Calculated properties

| Compound | System | Method | Remark | ΔE‡ relative to the adsorbed reactants [eV] | Transition-state energy relative to the separated reactants [eV] | Reverse barrier height [eV] | Overall activation barrier ΔE‡ (largest uphill difference between any state and a subsequent one) [eV] |
|---|---|---|---|---|---|---|---|
| amorphous SiO2 with 4.1 F per nm² | etch step (*O)2SiF2 + FNO(g) → (*O)SiF3 + *ONO (FNO breaking the Si-O back bond; once the site has reacted with 1 HF), at the Si that starts bonded to F at 1.56, F at 1.57, O at 1.60 and O at 1.60 Å, whose 1.60 Å bond breaks, 1.45 nm² cell | HSE06-D3(BJ)//r2SCAN+rVV10 with a CCSD(T) cluster correction | r2SCAN+rVV10 missed its lab check on barriers; a lower path may exist; one patch of a glass that a learned potential made; one site of one small amorphous model; the surface is metastable, as it has a lower form | 0.38 | 0.09 | 0.26 | 0.38 |